compound; symmetry; method; remark; total energy with respect to the P6322 structure [meV per atom]
SiS2 (silicon(IV) sulfide); #205; WC; doubtful: it includes the strain energy of another functional's geometry; 122.3